compound  symmetry  system  theory  remark  result
AuNi2Pd3  No. 99  -  r2SCAN  the magnetic order is undecided  largest atomic moment 0.92 μB; magnetisation 0.00 T; size of the spin polarisation at Fermi level 0.00 %; lead of parallel spins over the best other order -1 meV per magnetic atom
MoO6PbSn  No. 143  -  r2SCAN  -  shear modulus 33 GPa; Young's modulus 84 GPa
Ge2O5W  No. 2  -  r2SCAN  -  volume 11.7 Å³ per atom
CoNi  P-6m2  -  PBEsol  -  density 9.40 g/cm³; energy above competing phases 21 meV/atom; states at Fermi level 0.96 per eV per atom
AlRhS3  No. 11  -  r2SCAN+rVV10  -  density 4.32 g/cm³; cohesive energy 4.64 eV/atom
AsSc3Se6  No. 8  -  r2SCAN+rVV10  -  calculated band gap 0.70 eV
Al5InMn3  No. 129  -  r2SCAN  -  volume 15.5 Å³ per atom
Br2Cl4STc2  No. 12  (40-1)-oriented surface  r2SCAN+rVV10  -  surface energy 0.17 J/m²
BiFe12O19  No. 40  -  r2SCAN+U  -  density 5.59 g/cm³; energy above competing phases 35 meV/atom; states at Fermi level 0.26 per eV per atom
LiAgSn2F10·2H2O  P1  -  r2SCAN  -  shear modulus 9 GPa; Young's modulus 25 GPa
As5Rh3W  No. 4  -  r2SCAN+rVV10  -  energy above competing phases 104 meV/atom; states at Fermi level 0.35 per eV per atom
ordered MnCo2Ge0.5Si0.5  No. 123  -  r2SCAN  -  density 8.29 g/cm³; energy above competing phases 2 meV/atom; cohesive energy 4.62 eV/atom; states at Fermi level 0.28 per eV per atom